Calculations on an O atom (bonded to 3 In; 4.00 Å from the defect) at interstitial H (charge -1; as H on metal; nearest metals In at 1.8 Å, In at 1.9 Å, Zn at 3.1 Å, In at 3.3 Å and Ga at 3.3 Å) in a-In–Ga–Zn–O with cation ratio In:Ga:Zn = 4:1:1 with r²SCAN (remark: such values missed their lab check; a learned potential made the glass; usually not the lowest form at this charge) yield a quadrupole coupling C_Q of ¹⁷O of 3.81 MHz and a field-gradient asymmetry η of 0.71.
With LAK on r2SCAN geometries, we obtain for an In atom (neighbours O at 2.10, 2.17, 2.19 and 2.20 Å; H at 1.75 Å; nearest metal Ga at 2.95 Å; 1.75 Å from the defect) at interstitial H (charge -1; as H on metal; nearest metals In at 1.7 Å, Ga at 2.8 Å, Ga at 3.5 Å and Zn at 3.7 Å) in InGaZnO$_{4}$ in a low-density amorphous state at 4.75 g/cm³ (remark: such values missed their lab check, which had only other elements; a learned potential made the glass; usually not the lowest form at this charge) a quadrupole coupling C_Q of ¹¹⁵In of 454 MHz and a field-gradient asymmetry η of 0.70.
Calculations on an O atom (bonded to 1 H at 0.97 Å and 2 Al at 1.83 to 1.91 Å; bonded to the added H; 2.6 Å into the amorphous Al2O3 from the interface) at an O vacancy with added 2 H (charge +2; 1.2 Å into the amorphous Al2O3 from the interface) in a stack of amorphous Al2O3 on amorphous InGaZn4O7 with HSE06 ΔSCF (remark: atoms' shifts narrowly missed their lab check; one small model of the interface; includes a wider rearrangement of the stack) yield a core-level O 1s binding-energy shift (relative to the same atom without the defect) of 2.46 eV.
With r2SCAN+rVV10, we obtain for an isolated Ru adatom at the B step of Ru(0001) (triangular microfacet) whose edge row has Mg in every third site (remark: this method missed its lab check on barriers; the adatom is metastable, as it's lower once it enters or rearranges the surface; the program warned about an electronic state; functionals disagree on its spin; the slab's magnetism may be an artefact; the added element's arrangement is assumed) a hopping barrier on the upper terrace of 0.591 eV, a hopping barrier along the step's foot of 1.201 eV, a barrier for descending the step by a hop, from its upper edge of 0.874 eV, a Ehrlich-Schwoebel barrier by a hop (descent saddle less terrace saddle) of 0.404 eV, a barrier for descending the step by exchange, from its upper edge of 0.553 eV and a Ehrlich-Schwoebel barrier by exchange (descent saddle less terrace saddle) of 0.082 eV.
Calculations on the reaction 17/4 IrSi(s) + Ir(Me-amd)(CO)2(g) → 7/4 Ir3Si(s) + 1/2 Si3N4(s) + SiO2(s) + 15/4 C(s) + 9/4 CH4(g) (Me-amd: N,N'-dimethylacetamidinate) with RPBE//rev-vdW-DF2 (remark: this method missed its lab check, putting depositions too far uphill) yield an electronic reaction energy of -6.35 eV, a reaction free energy with each gas at 1 bar (200 °C) of -6.26 eV, a reaction free energy with each gas at 1 bar (300 °C) of -6.21 eV and a reaction free energy with each gas at 1 bar (400 °C) of -6.15 eV.
With PBEsol on rescaled r2SCAN geometries, we obtain for the bound C–vacancy pair, with the vacancy on the Ir site, in IrSi (space group Pnma, no. 62) (carbon with 3 Si and 1 Ir in its coordination shell) (remark: not checked against measurements) a binding energy of interstitial C to the vacancy (positive if they attract, without zero-point energy) of 0.54 eV and a binding energy of interstitial C to the vacancy (positive if they attract, with zero-point energy from r2SCAN) of 0.53 eV.
Calculations on a boron dopant on a gallium site (BGa) in ZB GaAs with DD-RSH-CAM yield an only stable charge of 0.00 e.
Calculations on O interstitial in amorphous In-Ga-Zn-O (In:Ga:Zn = 4:2:3) (at a site where it rests at charge 0 as a peroxide ion, with O bonded to Ga at 1.96 Å, In at 2.19 Å, and O bonded to In at 2.09 Å, Zn at 2.19 Å, In at 2.64 Å) with HSE (remark: a learned potential made the glass; not checked against measurements, and a related check on crystals missed; one site in one model; includes a lasting rearrangement of the glass) yield a transition level above valence band (0/-2) of 1.33 eV.